SCAN predicts that ordered PbS0.25Te0.25Se0.5 [P4/mmm] (remark: doubtful: it includes the strain energy of another functional's geometry) has a Pb$_4$STe$_3$–Pb$_4$SSe$_3$ mixing energy (P4/mmm endmembers as reference) of 9.870 meV/atom.